Computed values

C14H12CoN4O2 (C2/c) was studied in r2SCAN+rVV10, where its elastic constant C46 equals 0.4 GPa.

Sn2Pd2Ca (C2/m) was studied in r²SCAN, where its intensity reflection coefficient at 450 nm equals 40 %, its intensity reflection coefficient at 550 nm equals 58 %, its intensity reflection coefficient at 633 nm equals 59 % and its intensity reflection coefficient at 650 nm equals 59 %.

Tb2PrCs3S6 (C2/m) was studied in r2SCAN+rVV10, where its average net Bader charge per Cs atom equals 0.79 e, its average net Bader charge per Pr atom equals 1.97 e, its average net Bader charge per Tb atom equals 1.97 e and its average net Bader charge per S atom equals -1.38 e.

O2Bi2F7 (C2/m) was studied in r2SCAN+rVV10, where its modulus of the O atomic spin moment with SO coupling equals 0.50 Bohr magnetons.